Simulation summary

[SCC-DFTB (tight binding)] hexagonal diamond Si (space group P63/mmc), +2.4% biaxial strain in the (0001) plane: lowest optical phonon at the zone centre (negative if imaginary) = 126.8 cm⁻¹
[PET-MAD-S 1.6 (machine-learned potential)] Al3B2N6Y (space group P3m1): volume = 10.1 Å³/atom